Computed values

| Crystal | System | Theory | Remark | Result |
|---|---|---|---|---|
| gaseous ZnEt2(OMe2) | name: (dimethyl ether)diethylzinc | r2SCAN-D4//ωB97X-D3(BJ) | not checked against measurements | vertical IP 7.71 eV; adiabatic ionization potential 7.04 eV |
| gaseous SnH2(NHMe2) | name: (dimethylamine)dihydridotin | ωB97M-V//ωB97X-D3(BJ) | not checked against measurements | vertical IP 7.59 eV; adiabatic ionization potential 7.08 eV; AEA to a weakly bound anionic complex of fragments 0.42 eV; VDE of the anionic complex of weakly interacting fragments 1.40 eV |